First-principles data

With r2SCAN+rVV10, we obtain for Cs2SrU3Se8 (space group R3m) an energy above hull of 41 meV/atom, a cohesive energy of 4.74 eV/atom, a density of 5.10 g/cm³ and a formation energy with spin-orbit coupling of -1.661 eV/atom.
With r2SCAN+rVV10, we obtain for Ca6ClNSn2 (space group Fm-3m, cubic) a calculated least direct gap of 0.29 eV and a calculated band gap with spin-orbit coupling of 0.18 eV.
With r2SCAN, we obtain for O16Rh3RuSr8 (space group I-4, tetragonal) an elastic constant (C11) of 212 GPa, an elastic constant (C12) of 105 GPa, an elastic constant (C13) of 94.3 GPa, an elastic constant (C33) of 223 GPa, an elastic constant (C44) of 50.0 GPa and an elastic constant (C66) of 91.3 GPa.
With r2SCAN, we obtain for Au4Cu15Pt (space group P4/mmm, tetragonal) an interband ε2 (0.5 eV) of 179, an interband ε2 (0.75 eV) of 59, an interband ε2 (1 eV) of 23, an interband ε2 (1.25 eV) of 14, an interband ε2 (1.5 eV) of 9.7 and an interband ε2 (2 eV) of 10.